Simulation summary

the Σ25 (534)[11-2] symmetric tilt grain boundary in CsCl-type IrAl was studied in PBEsol + spin-orbit coupling + Landauer transport (remark: the same calculation in r2SCAN missed its lab check on pure metals' clean boundaries; may not be converged), where its specific resistance equals 8.82 fΩ m², its mean electron reflection probability equals 73.0 % and its Landauer conductance per area equals 0.08281 ×10¹⁵ S/m².

Within PBEsol + spin-orbit coupling + Landauer transport, the Σ9 (114)[1-10] symmetric tilt grain boundary in bcc W (remark: the same calculation in r2SCAN missed its lab check) is found to have a specific resistance of 1.60 fΩ m², a mean electron reflection probability of 56.4 % and a Landauer conductance per area of 0.3527 ×10¹⁵ S/m².

Within r²SCAN + Landauer transport, the Σ17 (410)/[001] symmetrical tilt grain boundary in fcc gold (remark: this method missed its lab check) is found to have a specific resistance of 0.196 fΩ m², a mean electron reflection probability of 14.8 % and a Landauer conductance per area of 0.7531 ×10¹⁵ S/m².

Within PBEsol + Landauer transport, the asymmetric 61.9° grain boundary (1 -5 5)/(-7 -1 1) (Σ17) in fcc Al (remark: the same calculation in r2SCAN missed its lab check) is found to have a specific resistance of 0.327 fΩ m², a mean electron reflection probability (incident from the (1 -5 5) grain) of 30.5 %, a mean electron reflection probability (incident from the (-7 -1 1) grain) of 35.0 % and a Landauer conductance per area of 1.001 ×10¹⁵ S/m².

Within r²SCAN + Landauer transport, the Σ11 (332)[1-10] symmetric tilt grain boundary in fcc Ag (remark: this method missed its lab check) is found to have a specific resistance of 0.170 fΩ m², a mean electron reflection probability of 12.9 % and a Landauer conductance per area of 0.7573 ×10¹⁵ S/m².

the MnP-type NiSi(010) / B (7 atoms/nm²) / MnP-type NiSi(010) stack (stacking from bottom to top, close-packed rows parallel) was studied in PBEsol + Landauer transport (remark: the same calculation in r2SCAN missed its lab check on sharp joins of pure metals; an idealized interface), where its specific resistance equals 1.59 fΩ m², its mean electron reflection probability equals 47.5 % and its Landauer conductance per area equals 0.2992 ×10¹⁵ S/m².

the Cu/HfN/Cu sandwich with fcc (111) metal and a 4-plane B1 HfN(001) interlayer (bottom electrode first and aligned with the top one, 15:8:15 matched surface cells, up to 1.8% strain, close-packed rows parallel) was studied in PBEsol + Landauer transport (remark: the same calculation in r2SCAN missed its lab check on sharp joins of pure metals; an idealized interface), where its specific resistance equals 2.85 fΩ m², its mean electron reflection probability equals 76.1 % and its Landauer conductance per area equals 0.2669 ×10¹⁵ S/m².

Within r²SCAN + Landauer transport, the asymmetric 35.4° grain boundary (1 -4 1)/(-11 -4 5) (Σ27) in L12 Al3Li (remark: this method missed its lab check on pure metals' clean boundaries; a form of nearly equal energy has another resistance) is found to have a specific resistance of 0.756 fΩ m², a mean electron reflection probability of 41.0 % and a Landauer conductance per area of 0.5422 ×10¹⁵ S/m².

the symmetrical Σ = 13 (320)[001] tilt boundary in f.c.c. iridium was studied in LAK + Landauer transport (remark: the same calculation in r2SCAN missed its lab check), where its specific resistance equals 0.349 fΩ m², its mean electron reflection probability equals 41.2 % and its Landauer conductance per area equals 1.182 ×10¹⁵ S/m².

the asymmetric 38.8° grain boundary (-8 -11 10)/(16 -5 -2) (Σ95) in L12 Al3Sc was studied in LAK + Landauer transport (remark: the same calculation in r2SCAN missed its lab check on pure metals' clean boundaries), where its specific resistance equals 1.95 fΩ m², its mean electron reflection probability (incident from the (-8 -11 10) grain) equals 51.1 %, its mean electron reflection probability (incident from the (16 -5 -2) grain) equals 53.4 % and its Landauer conductance per area equals 0.2687 ×10¹⁵ S/m².

Within r²SCAN + Landauer transport, the Σ19 (532)[-111] symmetric tilt grain boundary in CsCl-type RhAl (remark: this method missed its lab check on pure metals' clean boundaries; may not be converged) is found to have a specific resistance of 3.36 fΩ m², a mean electron reflection probability of 58.9 % and a Landauer conductance per area of 0.1752 ×10¹⁵ S/m².

the Si-rich antiphase boundary on (0 0 1) with displacement vector 1/3[0 0 1] in C11b MoSi2 was studied in LAK + Landauer transport (remark: the same calculation in r2SCAN missed its lab check on pure metals' clean boundaries; sensitive to the cell, as the crystal has few channels), where its specific resistance equals 4.57 fΩ m², its mean electron reflection probability equals 32.0 % and its Landauer conductance per area equals 0.07005 ×10¹⁵ S/m².

the Σ3 (112)[1-10] symmetric tilt grain boundary (coherent twin) in bcc Nb was studied in LAK + Landauer transport (remark: the same calculation in r2SCAN missed its lab check), where its specific resistance equals 0.358 fΩ m², its mean electron reflection probability equals 40.0 % and its Landauer conductance per area equals 1.116 ×10¹⁵ S/m².

the Al-terminated θ-CuAl2(110) / one sheet of graphene / Al-terminated θ-CuAl2(110) junction (listed from the bottom up, matched at 1:4:1 surface cells, strained by up to 1.3%, each crystal's close-packed rows turned from the last one's by 28° then 28°, taking the sheet's zigzag rows) was studied in LAK + Landauer transport (remark: the same calculation in r2SCAN missed its lab check on sharp joins of pure metals; an idealized interface; may not be converged), where its specific resistance equals 33.4 fΩ m², its mean electron reflection probability equals 96.7 % and its Landauer conductance per area equals 0.02892 ×10¹⁵ S/m².

the Ru-rich antiphase domain boundary on (1 1 1), displacement 1/2[1 -1 1], in CsCl-type RuAl was studied in PBEsol + Landauer transport (remark: the same calculation in r2SCAN missed its lab check on pure metals' clean boundaries), where its specific resistance equals 3.19 fΩ m², its mean electron reflection probability equals 81.5 % and its Landauer conductance per area equals 0.2554 ×10¹⁵ S/m².

Within PBEsol + Landauer transport, the Si-terminated fluorite CoSi₂(111)/B/Si-terminated fluorite CoSi₂(111) junction with 8.2 B atoms/nm² (sequence given from the bottom, parallel close-packed rows, twinned leads) (remark: the same calculation in r2SCAN missed its lab check on sharp joins of pure metals; an idealized interface) is found to have a specific resistance of 1.34 fΩ m², a mean electron reflection probability of 52.8 % and a Landauer conductance per area of 0.3944 ×10¹⁵ S/m².

the Σ5 (430)/(100)[001] asymmetric tilt grain boundary in CsCl-type NiAl was studied in PBEsol + Landauer transport (remark: the same calculation in r2SCAN missed its lab check on pure metals' clean boundaries), where its specific resistance equals 0.914 fΩ m², its mean electron reflection probability (incident from the (430) grain) equals 49.1 %, its mean electron reflection probability (incident from the (100) grain) equals 47.0 % and its Landauer conductance per area equals 0.5257 ×10¹⁵ S/m².

Within PBEsol + spin-orbit coupling + Landauer transport, the Cu (fcc)/TaSi₂ (C40) interface in the (111)/(0001) orientation (from bottom to top, interface supercell of 13:4 surface cells, strain no more than 2.4%, close-packed rows 14° off those of the crystal before) (remark: the same calculation in r2SCAN missed its lab check on sharp joins of pure metals; an idealized interface) is found to have a specific resistance of 3.11 fΩ m², a mean electron reflection probability (incident from the lower Cu) of 81.7 %, a mean electron reflection probability (incident from the upper TaSi2) of 44.7 % and a Landauer conductance per area of 0.2033 ×10¹⁵ S/m².

Within PBEsol + Landauer transport, the C11b WSi2(110) / about 10 Å of melt-quenched TaN / C11b WSi2(110) junction (energetically most favorable of 3 small supercell samples, bottom-to-top layer order, in-plane alignment with close-packed rows parallel) (remark: the same calculation in r2SCAN missed its lab check on sharp joins of pure metals; a learned potential made the glass; sensitive to the cell, as the crystal has few channels) is found to have a specific resistance of 15.8 fΩ m², a mean electron reflection probability of 68.5 % and a Landauer conductance per area of 0.04349 ×10¹⁵ S/m².

Within PBEsol + Landauer transport, the Σ67 (337)[1-10] symmetric tilt grain boundary in rock-salt TaC (remark: the same calculation in r2SCAN missed its lab check on pure metals' clean boundaries) is found to have a specific resistance of 1.78 fΩ m², a mean electron reflection probability of 66.0 % and a Landauer conductance per area of 0.3709 ×10¹⁵ S/m².

the Mo-terminated A15 Mo3Al(001) / 4 atomic planes of hcp Ru(0001) / Mo-terminated A15 Mo3Al(001) junction (bottom-to-top order, 4:15:4 commensurate interface supercell (surface cells per layer), max. strain 2.3%, layer-to-layer twist of close-packed rows 14°, then 14°) was studied in r²SCAN + Landauer transport (remark: this method missed its lab check on sharp joins of pure metals; an idealized interface; a layer is distorted or partly rebuilt; it has moments that may be an artifact; a lower structure may exist), where its specific resistance equals 3.46 fΩ m², its mean electron reflection probability equals 65.7 % and its Landauer conductance per area equals 0.1897 ×10¹⁵ S/m².

the Σ3 (77-8)//(-1-14) asymmetric tilt boundary about [1-10] in body-centered cubic molybdenum was studied in r²SCAN + Landauer transport (remark: this method missed its lab check; may not be converged), where its specific resistance equals 0.714 fΩ m², its mean electron reflection probability (incident from the (77-8) grain) equals 46.1 %, its mean electron reflection probability (incident from the (-1-14) grain) equals 47.0 % and its Landauer conductance per area equals 0.6523 ×10¹⁵ S/m².

the fcc Cu(111) / 1 atomic plane of hcp Ru(0001) / fcc Cu(111) junction (films in order from the bottom, supercell of 13/12/13 surface cells, strained ≤ 1.8% to match, close-packed rows of each film at 16° then 16° to those of the film below, no misorientation between the two leads) was studied in PBEsol + Landauer transport (remark: the same calculation in r2SCAN missed its lab check on sharp joins of pure metals; an idealized interface; a layer is distorted or partly rebuilt; its magnetic state is unsure; a lower structure may exist), where its specific resistance equals 0.447 fΩ m², its mean electron reflection probability equals 33.2 % and its Landauer conductance per area equals 0.7423 ×10¹⁵ S/m².

the C11b WSi2(110) / about 10 Å of melt-quenched TiN / C11b WSi2(110) junction (the lowest in energy of 3 small samples, listed from the bottom up, close-packed rows parallel) was studied in r²SCAN + Landauer transport (remark: this method missed its lab check on sharp joins of pure metals; a learned potential made the glass; sensitive to the cell, as the crystal has few channels), where its specific resistance equals 14.3 fΩ m², its mean electron reflection probability equals 65.4 % and its Landauer conductance per area equals 0.04567 ×10¹⁵ S/m².

Within LAK + Landauer transport, the (33-67) symmetric tilt grain boundary about the [1-100] axis in hcp Ru (remark: the same calculation in r2SCAN missed its lab check) is found to have a specific resistance of 0.559 fΩ m², a mean electron reflection probability of 48.9 % and a Landauer conductance per area of 0.8752 ×10¹⁵ S/m².

the fcc Rh(111) / Mo-terminated A15 Mo3Al(001) junction (listed from the bottom up, matched at 15:4 surface cells, strained by up to 2.1%, each crystal's close-packed rows turned from the last one's by 14°) was studied in PBEsol + Landauer transport (remark: the same calculation in r2SCAN missed its lab check on sharp joins of pure metals; an idealized interface), where its specific resistance equals 1.79 fΩ m², its mean electron reflection probability (incident from the lower Rh) equals 84.4 %, its mean electron reflection probability (incident from the upper Mo3Al) equals 36.8 % and its Landauer conductance per area equals 0.3388 ×10¹⁵ S/m².

Within LAK + Landauer transport, the Σ33 (714)[11-2] symmetric tilt grain boundary in fcc Rh (remark: the same calculation in r2SCAN missed its lab check; the boundary changed form in its last relaxation) is found to have a specific resistance of 0.343 fΩ m², a mean electron reflection probability of 44.8 % and a Landauer conductance per area of 1.307 ×10¹⁵ S/m².

Within LAK + Landauer transport, the bcc Mo(110) / bcc W(110) junction (listed from the bottom up, strained by up to 0.3%, each crystal's close-packed rows turned from the last one's by 32°) (remark: the same calculation in r2SCAN missed its lab check; an idealized interface) is found to have a specific resistance of 1.72 fΩ m², a mean electron reflection probability (incident from the lower Mo) of 68.4 %, a mean electron reflection probability (incident from the upper W) of 50.9 % and a Landauer conductance per area of 0.3469 ×10¹⁵ S/m².

Within PBEsol + Landauer transport, the hcp Ru(0001) / 11 atomic planes of Ta-terminated WC-type TaN(0001) / hcp Ru(0001) junction (bottom-to-top order, 16:13:16 commensurate interface supercell (surface cells per layer), max. strain 1.4%, layer-to-layer twist of close-packed rows 14°, then 14°) (remark: the same calculation in r2SCAN missed its lab check on sharp joins of pure metals; an idealized interface; tunneling, so only an order of magnitude) is found to have a specific resistance of 76.3 fΩ m², a mean electron reflection probability of 99.2 % and a Landauer conductance per area of 0.01301 ×10¹⁵ S/m².

Within r²SCAN + Landauer transport, the Al-terminated θ-CuAl2(110) / about 10 Å of melt-quenched TiN / Al-terminated θ-CuAl2(110) junction (mean across 3 small structures, listed from the bottom, parallel close-packed rows) (remark: this method missed its lab check on sharp joins of pure metals; a learned potential made the glass; may not be converged) is found to have a specific resistance of 5.43 fΩ m².

the Σ17 (530)[001] symmetric tilt grain boundary in C11b WSi2 was studied in PBEsol + spin-orbit coupling + Landauer transport (remark: the same calculation in r2SCAN missed its lab check on pure metals' clean boundaries; sensitive to the cell, as the crystal has few channels), where its specific resistance equals 8.97 fΩ m², its mean electron reflection probability equals 54.4 % and its Landauer conductance per area equals 0.06064 ×10¹⁵ S/m².

Within LAK + Landauer transport, the hcp Ru(0001) / 3.1 O atoms per nm² / CsCl-type RuAl(110) junction (bottom-up, matched 15:8 in-plane cells, ≤ 2% lattice strain, aligned close-packed directions) (remark: the same calculation in r2SCAN missed its lab check on sharp joins of pure metals; an idealized interface) is found to have a specific resistance of 1.41 fΩ m², a mean electron reflection probability (incident from the lower Ru) of 71.3 %, a mean electron reflection probability (incident from the upper RuAl) of 64.3 % and a Landauer conductance per area of 0.4795 ×10¹⁵ S/m².